Computed values

Within transition-state theory on r²SCAN+rVV10, tetrakis(dimethylamido)hafnium adsorbed on a full inhibitor layer of butanethiol (bound by BuSH → C4H9S* + ½ H2; 5.9 per nm²), less one molecule per cell, on pristine Mo(110) (1.54 nm² periodic slab, gas held at 10 Pa) (remark: not checked against measurements; with estimated vibrations) is found to have a log10 of the equilibrium fractional coverage by the intact molecule, ignoring reactions (250 °C) of -10.6.

Within transition-state theory on optB88-vdW//r²SCAN+rVV10, iodoethane adsorbed on methyl-functionalized amorphous SiO2 (model of SiOCH) with 2.8 Si-CH3/nm² and 1.4 OH/nm² (1.45 nm² periodic slab, gas held at 10 Pa) (remark: not checked against measurements; one patch of a glass that a learned potential made; the slab may have a lower form) is found to have a log10 of the equilibrium fractional coverage by the intact molecule, ignoring reactions (250 °C) of -6.4.

Within transition-state theory on r²SCAN+rVV10, MoO2Cl2 adsorbed on a full inhibitor layer of (dimethylamino)trimethylsilane (bound by SiMe3(NMe2) → SiC3H9* + C2H6N*; 1.3 per nm²) on bare TiSi2 (C54) (001) (1.57 nm² periodic slab, gas held at 10 Pa) (remark: not checked against measurements; the slab has a lower form; with estimated vibrations) is found to have a log10 of the equilibrium fractional coverage by the intact molecule, ignoring reactions (400 °C) of 0.0.

RuO4 adsorbed on a full inhibitor layer of trichloro(propyl)silane (bound by Si(nPr)Cl3 → SiC3H7Cl2* + Cl*; 2.0 per nm²), less one molecule per cell, on pristine Cu(111) (1.48 nm² periodic slab, gas held at 10 Pa) was studied in transition-state theory on optB88-vdW//r²SCAN+rVV10 (remark: not checked against measurements; with estimated vibrations), where its log10 of the equilibrium fractional coverage by the intact molecule, ignoring reactions (250 °C) equals 0.0.

Within transition-state theory on rev-vdW-DF2//r²SCAN+rVV10, MoCl5 adsorbed on a full inhibitor layer of acetic acid (bound by AcOH + NH2* → C2H3O2* + NH3; 4.3 per nm²) on amorphous Si3N4 with 4.3 NH2 and 4.3 NH per nm² (1.16 nm² cell, gas at 10 Pa) (remark: not checked against measurements; one patch of a glass that a learned potential made; the slab has a lower form; with estimated vibrations) is found to have a log10 of the equilibrium fractional coverage by the intact molecule, ignoring reactions (400 °C) of -9.9.

Within transition-state theory on rev-vdW-DF2//r²SCAN+rVV10, Mo(C6H6)2 adsorbed on a full inhibitor layer of (dimethylamino)trimethylsilane (bound by SiMe3(NMe2) + H* → SiC3H9* + C2H7N; 2.7 per nm²), less one molecule per cell, on OH-terminated amorphous Al2O3 (7.2 OH nm⁻²) (1.11 nm² periodic slab, gas held at 10 Pa) (remark: not checked against measurements; a structure isn't fully relaxed; one patch of a glass that a learned potential made; the slab has a lower form; with estimated vibrations) is found to have a log10 of the equilibrium fractional coverage by the intact molecule, ignoring reactions (250 °C) of -5.3.

Within transition-state theory on optB88-vdW//r²SCAN+rVV10, (1-ethyl-1,4-cyclohexadiene)(ethylbenzene)ruthenium adsorbed on a full inhibitor layer of trimethoxy(propyl)silane (bound by Si(nPr)(OMe)3 → SiC5H13O2* + CH3O*; 1.7 per nm²), less one molecule per cell, on bare TiN(100) (1.78 nm² cell, gas at 10 Pa) (remark: not checked against measurements; with estimated vibrations) is found to have a log10 of the equilibrium fractional coverage by the intact molecule, ignoring reactions (250 °C) of -3.1.

Tetrakis(dimethylamido)hafnium adsorbed on a full inhibitor layer of hexamethyldisilazane (bound by SiMe3(NHSiMe3) → Si2C6H18N* + ½ H2; 2.0 per nm²) on pristine W(110) (1.48 nm² periodic slab, gas held at 10 Pa) was studied in transition-state theory on optB88-vdW//r²SCAN+rVV10 (remark: not checked against measurements; with estimated vibrations), where its log10 of the equilibrium fractional coverage by the intact molecule, ignoring reactions (250 °C) equals -8.5.

MoO2Cl2 adsorbed on a full inhibitor layer of trimethoxy(propyl)silane (bound by Si(nPr)(OMe)3 + H* → SiC5H13O2* + CH4O; 2.5 per nm²), less one molecule per cell, on amorphous HfO2 with 6.7 OH per nm² (1.19 nm² cell, gas at 10 Pa) was studied in transition-state theory on r²SCAN+rVV10 (remark: not checked against measurements; one patch of a glass that a learned potential made; with estimated vibrations), where its log10 of the equilibrium fractional coverage by the intact molecule, ignoring reactions (400 °C) equals -1.7.

HfCl4 adsorbed on model native oxide of Mo: a-MoO3, 4.1 OH nm⁻² (1.46 nm² periodic slab, gas held at 10 Pa) was studied in transition-state theory on r²SCAN+rVV10 (remark: not checked against measurements; one patch of a glass that a learned potential made), where its log10 of the equilibrium fractional coverage by the intact molecule, ignoring reactions (250 °C) equals -3.3.

HfCl4 adsorbed on clean CoSi2(111) terminated by a Si-Co-Si trilayer (1.10 nm² periodic slab, gas held at 10 Pa) was studied in transition-state theory on optB88-vdW//r²SCAN+rVV10 (remark: not checked against measurements), where its log10 of the equilibrium fractional coverage by the intact molecule, ignoring reactions (250 °C) equals -6.6.

Within transition-state theory on optB88-vdW//r²SCAN+rVV10, tricarbonyl(1,3-cyclohexadiene)ruthenium adsorbed on pristine Ru(0001) (1.01 nm² periodic slab, gas held at 10 Pa) (remark: not checked against measurements) is found to have a log10 of the equilibrium fractional coverage by the intact molecule, ignoring reactions (250 °C) of 0.0.

MoCl5 adsorbed on a full inhibitor layer of trimethoxy(propyl)silane (bound by Si(nPr)(OMe)3 + H* → SiC5H13O2* + CH4O; 2.0 per nm²) on OH-terminated amorphous TiO2 (4.1 OH nm⁻²) (1.46 nm² periodic slab, gas held at 10 Pa) was studied in transition-state theory on optB88-vdW//r²SCAN+rVV10 (remark: not checked against measurements; one patch of a glass that a learned potential made; with estimated vibrations), where its log10 of the equilibrium fractional coverage by the intact molecule, ignoring reactions (400 °C) equals -6.3.